{"compound": "LuO(NO₃)", "space_group": "I4̄, no. 82", "method": "r²SCANh", "theoretical band gap [eV]": 4.22}
{"compound": "Sc₄TiO₈", "space_group": "Amm2, no. 38", "method": "r²SCAN", "density [g/cm³]": 3.52, "cohesive energy [eV/atom]": 7.03}
{"compound": "MgHf(BO₃)₂", "space_group": "R3̄, no. 148", "method": "r²SCAN+rVV10", "energy of formation [eV/atom]": -3.11}
{"compound": "CaBeAsP", "space_group": "P2₁/m, no. 11", "system": "wavelength: 248", "method": "HSE", "refractive index at 248 nm on HSE06's bands": 3.47, "birefringence at 248 nm on HSE06's bands": 0.171}
{"compound": "SiC", "space_group": "P6₃, no. 173", "system": "start: r²SCAN, carriers: holes", "method": "G₀W₀@r²SCAN, with spin-orbit coupling where it matters, averaged at 300 K, over all directions", "mean hole mass by G0W0 [mₑ]": 1.10, "lab value": "SiC (phase not stated): hole mass = 1 m_e"}
{"compound": "AgCuMgGeTe₄", "space_group": "I4̄, no. 82", "system": "temperature: 300", "method": "r²SCAN", "lattice thermal conductivity in its best direction at 300 K by the Boltzmann equation in r2SCAN [W/(m K)]": 2.49, "mean lattice thermal conductivity with one isotope of each element at 300 K by the Boltzmann equation in r2SCAN [W/(m K)]": 2.45, "share of the heat-carrying phonons' scattering that is by four-phonon collisions at 300 K by the Boltzmann equation in r2SCAN [%]": 19.8, "free path beyond which half of the heat is carried at 300 K by the Boltzmann equation in r2SCAN [nm]": 91.6, "lattice thermal conductivity along a at 300 K by the Boltzmann equation in r2SCAN [W/(m K)]": 2.49, "lattice thermal conductivity along b at 300 K by the Boltzmann equation in r2SCAN [W/(m K)]": 2.49}
{"compound": "TiCl₂", "space_group": "P6₃/mmc, no. 194", "method": "r²SCAN", "theoretical Kane energy of the transition across the least direct gap [eV]": 0.86, "theoretical height of the onset of absorption above the band gap [eV]": 0.23}
{"compound": "Nb₂AlC MAX phase", "system": "spin-orbit: if heavy", "method": "r²SCAN", "phonon-limited resistivity at 300 K along the best direction in r2SCAN, with any correction for spin-orbit coupling [μΩ cm]": 11.85, "ratio of the highest to the lowest resistivity by direction in r2SCAN, with any correction for spin-orbit coupling": 5.01, "phonon-limited resistivity at 77 K by Ziman's formula in r2SCAN, with any correction for spin-orbit coupling [μΩ cm]": 1.56, "rise of the phonon-limited resistivity with temperature at 300 K in r2SCAN, with any correction for spin-orbit coupling [% per K]": 0.425, "Drude lifetime of the electrons at 300 K in r2SCAN, with any correction for spin-orbit coupling [fs]": 13.4, "plasma energy in r2SCAN, with any correction for spin-orbit coupling [eV]": 4.76}
{"compound": "LiMgSi₃As₅", "space_group": "Pna2₁, no. 33", "method": "r²SCAN", "volume [Å³/atom]": 22.4}
{"compound": "ZnAl₂GeN₄", "space_group": "Pmn2₁, no. 31", "system": "temperature: 300", "method": "HSE", "lattice thermal conductivity along c at 300 K by the Boltzmann equation in HSE06 [W/(m K)]": 76.31}
{"compound": "BiBO3", "space_group": "P21/c", "method": "PBE0", "theoretical band gap [eV]": 5.01}
{"compound": "LaNiO₂(O₂)", "space_group": "P1̄, no. 2", "method": "Boltzmann equation in r²SCAN+U", "remark": "without scattering by spins", "ratio of the lattice thermal conductivity in r2SCAN+U at 300 K in the best direction to that in the worst": 2, "lattice thermal conductivity in r2SCAN+U at 300 K in the worst direction [W/(m K)]": 5.07, "mean lattice thermal conductivity at 300 K by the Boltzmann equation in r2SCAN+U [W/(m K)]": 7.17}
{"compound": "Sn3WO6", "space_group": "C2/m", "method": "Meep, on r²SCAN with the gap of HSE06", "wire grid's extinction ratio at 193 nm [dB]": 41.2, "wire grid's transmittance at 193 nm [%]": 27}
{"compound": "wurtzite-derived BeSiN₂", "system": "temperature: 300, bands: hse06, carriers: holes, doping: 19", "method": "AMSET (r²SCAN's bands fitted to HSE06's, with spin-orbit coupling)", "rate at which polar phonons scatter holes in the pure crystal at 300 K [per ps]": 6.0, "Seebeck coefficient with 10¹⁹ holes per cm³ at 300 K by AMSET [μV/K]": 436}
{"compound": "NaNO", "space_group": "C2/m, no. 12", "system": "gap: G0W0", "method": "G₀W₀@r²SCAN", "theoretical least direct gap by G0W0, before the exciton [eV]": 5.70}
{"compound": "Li2YZr2N4", "space_group": "R-3m", "system": "spin-orbit: if heavy", "method": "r²SCAN", "phonon-limited resistivity at 300 K along the best direction [μΩ cm]": 24.47, "ratio of the highest to the lowest resistivity by direction": 44.21, "phonon-limited resistivity at 77 K by Ziman's formula in r2SCAN, with any correction for spin-orbit coupling [μΩ cm]": 2.70, "rise of the phonon-limited resistivity with temperature at 300 K in r2SCAN, with any correction for spin-orbit coupling [% per K]": 0.450, "Drude lifetime of the electrons at 300 K in r2SCAN, with any correction for spin-orbit coupling [fs]": 10.7, "plasma energy in r2SCAN, with any correction for spin-orbit coupling [eV]": 3.56}
{"compound": "SrGe₂As₂", "space_group": "P4₂mc, no. 105", "system": "temperature: 300", "method": "r²SCAN", "lattice thermal conductivity along c at 300 K by the Boltzmann equation in r2SCAN [W/(m K)]": 1.01}
{"compound": "ScTe₃", "space_group": "Cmcm, no. 63", "method": "r²SCAN", "density [g/cm³]": 6.15, "energy above competing phases [meV/atom]": 108, "cohesive energy [eV/atom]": 3.50, "states at Fermi level [per eV per atom]": 0.23}
{"compound": "CaGd2BeAl2Si2O12", "space_group": "I41/acd", "method": "r²SCAN", "volume [Å³/atom]": 10.5}
{"compound": "Si₂C", "space_group": "P4₃2₁2, no. 96", "method": "r²SCANh", "net moment [μB/atom]": 0.00}
{"compound": "YSbO₃", "space_group": "R3̄, no. 148", "method": "HSE", "theoretical band gap [eV]": 4.38}
{"compound": "ScZr₂B₂N₂", "space_group": "R3̄m, no. 166", "method": "r²SCAN", "bulk modulus [GPa]": 240}
{"compound": "Cu₂Ge", "space_group": "P6̄2m, no. 189", "method": "r²SCAN", "mean ε2 of the transitions between bands from 800 to 2500 nm": 50.0, "mean absorption of a small sphere in water from 700 to 1350 nm [μm² per μm³]": 2.8, "mean absorption of a small sphere in water from 400 to 700 nm [μm² per μm³]": 17.5}
{"compound": "Sr₄Ga₂Al₃Ge₁₈", "space_group": "P23, no. 195", "method": "r²SCAN", "density [g/cm³]": 5.02, "energy above competing phases [meV/atom]": 63, "cohesive energy [eV/atom]": 3.71, "states at Fermi level [per eV per atom]": 0.34}